{"formula": "α-AlPO4", "case": "element: O, hole: whole", "xc": "HSE06, with a whole hole", "first inflection point of the O K-edge (HSE06) [eV]": 537.0, "photon energy of the first O K-edge NEXAFS peak at the HSE06 level [eV]": 537.6, "X-ray absorption cross-section at the first maximum of the oxygen K edge calculated with HSE06 [Mb]": 2.088, "HSE06 O K-edge XANES main peak position [eV]": 537.6}